alpha-cristobalite SiO2 (101) surface carrying 4.9 × 10¹⁴ single silanols/cm², band of the rock of CH3 bonded to C (the highest in wavenumber of 3 such; one mode per cell) at the reacting site after the step O-SiMe3* + AlMe2(OiPr) → O-AlMe(OiPr)* + SiMe4 (earlier: SiMe3(NMe2) binds at O-H and loses NMe2 as HNMe2), computational cell 1.6 nm² in area by r2SCAN+rVV10 (remark: not checked against measurements; the product may have lower forms) → IR intensity per cell with the field normal to the surface 2.5 km/mol
diamond-cubic Ge (Fd-3m), interstitial Na, charge +1 by HSE06 (partly with r2SCAN force constants) + T-matrix (remark: not checked against measurements) → lowest resonance frequency of phonon scattering from scattering phase shifts, sharp and broad resonances alike 3.8 THz
Al(MeCp)I adsorbed on Al-terminated D023-ZrAl3(110) by rev-vdW-DF2 (remark: this method missed its lab check; some starts fell apart, so it may be short-lived) → formation energy referenced to solid Al and gas-phase CH4, HI and H2 3.49 eV
reaction Co(Me-amd)2* + H* → Co(Me-amd)* + HMe-amd* on Co(0001), HMe-amd: N,N'-dimethylacetamidine, Me-amd: N,N'-dimethylacetamidinate by harmonic transition-state theory on optB88-vdW//rev-vdW-DF2 (remark: the same calculation in rev-vdW-DF2 missed its lab check on barriers) → log10 of the forward reaction rate per site in s⁻¹ at unit coverages and 200 °C -4.9, log10 of the forward reaction rate per site in s⁻¹ at unit coverages and 300 °C -1.4, log10 of the forward reaction rate per site in s⁻¹ at unit coverages and 400 °C 1.1, log10 of the backward rate constant in site⁻¹ s⁻¹ at 300 °C and unit coverages 3.0
surface decomposition of CH2CHC* to CHCHC* + H* on the Si termination of Mo5Si3(110) by harmonic transition-state theory on RPBE//rev-vdW-DF2 → log10(k1/s⁻¹), forward step, T = 200 °C -0.6, log10(k1/s⁻¹), forward step, T = 300 °C 1.8, log10(k1/s⁻¹), forward step, T = 400 °C 3.5, log10 of the backward rate constant in site⁻¹ s⁻¹ at 300 °C and unit coverages 3.5
AsGa, complex formed by a Ga vacancy defect and a Sn dopant on a Ga site (Vac_Ga–Sn_Ga), charge -1, spin 1/2, about C1 symmetry, nucleus: Sn with 4 As at 2.58 to 2.61 Å, part of the defect, 4.6 Å from the atom with the most spin by PBEsol on HSE06 geometries (remark: probably depends on the cell's size; sensitive to the k-mesh) → net unpaired spin inside the atomic Voronoi polyhedron 0.001 electrons
beta-Ga2O3 (C2/m), S on O's site next to interstitial Ga, in its lowest form at each charge by HSE06 (remark: not checked against measurements) → lowest principal elastic dipole moment at charge +1 and EF = Ev (positive sign: defect expands the lattice) 32.5 eV, middle of the three eigenvalues of the elastic dipole P, charge state q = +1, Fermi level pinned at the VBM, P > 0 for expansion 36.3 eV, maximum eigenvalue of the elastic dipole tensor Pij for q = +1 and EF = E_VBM (positive = expansive) 45.8 eV
monoclinic O2Zr (P21/c), Co dopant on a Zr site (Co_Zr), charge 0, spin 5/2, about C1 symmetry, nucleus: O with 2 Zr at 2.02 to 2.03 Å and 1 Co at 2.06 Å, 2.06 Å from the atom with the most spin by HSE06 → ¹⁷O principal hyperfine coupling constant (smallest in magnitude) -6.31 MHz, principal component of A(¹⁷O) with the second-largest magnitude -6.94 MHz, oxygen-17 hyperfine interaction tensor eigenvalue farthest from zero -19.1 MHz, core-polarization contribution to the ¹⁷O isotropic hyperfine coupling constant 3.49 MHz